DFT results

formula & space group & case & functional & density of states within about 0.4 eV of the Fermi level [states/eV per atom] \\
\hline
Y$_{5}$Ge$_{3}$ & #193 & - & HSE06 & 0.416 \\
La$_{6}$In$_{2}$N & #225 & C$_\text{N}$, 1/4 substitution & HSE06 & 0.723 \\
Sr3HfNb2O9 & P4/mmm & neutral O vacancy (site 2 of 4), 30-atom cell & HSE06 & 0.153 \\
Pt6NiZn2 & Fmmm & - & r²SCAN+SOC & 0.787 \\